{"formula": "palladium triphosphide", "sg": "Im-3, cubic", "case": "selenium substituting for phosphorus (Se_P), 1 out of 24", "xc": "HSE", "N(E) within ~0.4 eV of EF [states/eV per atom]": 0.327}
{"formula": "Cr23C6 (chromium carbide)", "sg": "Fm-3m, cubic", "case": "lithium substituting for chromium (Li_Cr) (12-fold site), 1 out of 23", "xc": "HSE03", "N(E) within ~0.4 eV of EF [states/eV per atom]": 0.461}
{"formula": "PtAgBi2O6 (platinum silver bismuth oxide)", "sg": "R3, rhombohedral", "xc": "mBEEF", "remark": "doubtful: the average over energy may be far from the value at the Fermi level itself, and can even change the other way", "N(E) within ~0.4 eV of EF [states/eV per atom]": 0.295}
{"formula": "In6N3PAs2", "sg": "P3m1", "xc": "r²SCAN+D4", "N(E) within ~0.4 eV of EF [states/eV per atom]": 0.115}
{"formula": "ZrTa2Si2 (zirconium tantalum silicide)", "sg": "P4/mbm, tetragonal", "case": "hafnium substituting for zirconium (Hf_Zr), 1 out of 6", "xc": "r²SCAN", "N(E) within ~0.4 eV of EF [states/eV per atom]": 0.280}
{"formula": "W3Al4 intermetallic", "sg": "I4/mmm, tetragonal", "xc": "SCAN", "N(E) within ~0.4 eV of EF [states/eV per atom]": 0.598}
{"formula": "L1₂-ordered Pt3Ag", "case": "palladium substituting for platinum (Pd_Pt), 1 out of 24", "xc": "HSE", "N(E) within ~0.4 eV of EF [states/eV per atom]": 0.630}
{"formula": "Sc4BiSe3 (scandium bismuth selenide)", "sg": "Pmmm, orthorhombic", "xc": "HSE03", "N(E) within ~0.4 eV of EF [states/eV per atom]": 0.498}